surface decomposition of CH<sub>3</sub>CH* to CH<sub>3</sub>C* + H* on the Al termination of NiAl(100) by rev-vdW-DF2 → C-H separation at the saddle point for the dissociating bond 1.82 Å, ν‡ (magnitude of the imaginary frequency, fixed slab) 913 cm⁻¹, transition-state net Bader charge of the adsorbate -1.92 e, ΔE<sub>ZPE</sub>‡ for the forward reaction -0.20 eV
a Si dangling bond (backed by three O) near the interface of SiO2 on Si(110), 4.3 Å into the amorphous SiO2 from interface 2, total charge 0, reaction: Si• + H2O → Si-OH + H by HISS (remark: one path at one site in one model; an end point may not be fully relaxed; the path dips below its start; not checked against measurements) → energy of reaction (final minus initial state) -0.55 eV
Zn-Si co-doped h-BN-like Al<sub>0.67</sub>Sc<sub>0.33</sub>N (4.17% Zn, 4.17% Si of cation sites), constrained to be planar, no applied stress, one SQS realization with cell contents Al<sub>28</sub>Sc<sub>16</sub>Si<sub>2</sub>Zn<sub>2</sub>N<sub>48</sub> by r2SCAN (remark: not checked against measurements) → unit-cell dimension a 3.435 Å, c-axis lattice constant 4.290 Å
Co (P6<sub>3</sub>/mmc), tensile axis ∥ [2-1-10], all other σ<sub>ij</sub> = 0 by PBEsol → transverse strain perpendicular to the loading direction and to [0001] at 1% tensile strain -0.4 %, transverse strain perpendicular to the loading direction and to [0001] at 2.5% tensile strain -1.0 %, transverse strain perpendicular to the loading direction and to [0001] at 5% tensile strain -2.1 %, transverse strain perpendicular to the loading direction and to [0001] at 6.2% tensile strain -2.7 %, transverse strain perpendicular to the loading direction and to [0001] at 7.5% tensile strain -3.3 %, transverse strain perpendicular to the loading direction and to [0001] at 8.1% tensile strain -3.6 %
hydroxylated m-HfO<sub>2</sub>(-111) surface with 2.3 nm⁻² terminal OH, 2.3 nm⁻² bridging OH and 2.3 nm⁻² H<sub>2</sub>O, reaction O-H* + TiCl4 → O-TiCl3* + HCl (first ligand exchange), slab area 1.31 nm² per cell by HSE06-D3(BJ)//r2SCAN+rVV10 (remark: r2SCAN+rVV10 missed its lab check on barriers; a lower path may exist; other bonds change too) → forward barrier from the adsorbed state 0.88 eV, TS energy relative to isolated reactants -1.51 eV, E<sub>b</sub>,rev from an intermediate state 1.04 eV, overall ΔE‡ including the desorption step (greatest rise from any state to any that follows it) 0.98 eV
w-ZnO:Mn with Mn at 33.3% of cation sites, no applied stress, one SQS realization with cell contents Zn<sub>32</sub>Mn<sub>16</sub>O<sub>48</sub> by r2SCAN+rVV10 (remark: an electronic state is unsure) → volume per cation site 24.37 Å3, c-to-a ratio 1.605, average internal structural parameter u 0.3806, total magnetization of the cell, spin only, initialized ferromagnetically 80 μ_B
the reaction chd* → cyclo[CH2CHCHCHCHCH]* + H* on Ru(0001) precovered with 1.3 hfac per nm², 1.59 nm² cell, chd: 1,3-cyclohexadiene, hfac: hexafluoroacetylacetonate by rev-vdW-DF2 (remark: this method missed its lab check on clean surfaces' barriers) → transition-state energy relative to the adsorbed reactant 0.05 eV
interstitial Ti impurity in hydrogenated silicon carbonitride dielectric (amorphous SiCN:H, [H] = 39 at.%), in charge state +1, E<sub>F</sub> = (E<sub>VBM</sub> + E<sub>CBM</sub>)/2, averaged over the most favourable site per cell by HSE06 on r2SCAN geometries (remark: not checked against measurements; the glass is a bond-switching model) → solution energy relative to a free titanium atom -3.87 eV
bare W(100), one impact of a neutral 15 eV He atom, incident along the normal, on a line that passes 1.46 Å from W at the top and 1.59 Å from W at the top, slab at 0 K by RPBE on r2SCAN geometries (remark: not checked against measurements; one trajectory, not a mean; too near zero to tell its sign) → reaction energy for initial slab + free projectile → relaxed slab + outgoing species at rest -0.09 eV
amorphous In-Ga-Zn oxide (In:Ga:Zn = 1:3:6), Ga atom (bonded to 4 O; 3.49 Å from the defect) at an O vacancy (charge 0; the missing O was bonded to 1 Ga and 3 Zn; nearest metals Zn at 1.5 Å, Ga at 1.6 Å, Zn at 2.0 Å, Zn at 2.7 Å and Zn at 3.5 Å) by LAK on r2SCAN geometries (remark: such values missed their lab check; a learned potential made the glass) → ⁷¹Ga NMR quadrupolar coupling parameter C_Q 13.6 MHz
adsorbed CH<sub>3</sub>NH → adsorbed CH<sub>3</sub>N + adsorbed H on θ-CuAl<sub>2</sub>(101) with Al/Cu termination by rev-vdW-DF2 (remark: not checked against measurements) → energy change of the surface reaction, each species adsorbed on its own 0.04 eV
bare GaAs(110), C atom (in C2H6N; bonded to 3 H and N; one of 2 alike) of the adsorbed product of the step Ti(NMe2)4 → Ti(NMe2)3* + NMe2*, coverage 0.74 per nm² by PBEsol ΔSCF on r2SCAN+rVV10 geometries (remark: not checked against measurements; the product may have lower forms) → carbon 1s core-level binding-energy shift relative to C bonded to 3 H and N in gaseous Ti[N(CH3)2]4, mean of 8 atoms of this kind -0.82 eV